Calculated properties

Calculations on zinc-blende ZnSe [F-43m] (+1% biaxial strain in the (110) plane) with TM yield a computed energy gap of 1.50 eV. As measured, unstrained ZnSe (F-43m) has a band gap of 2.6 eV (300 K).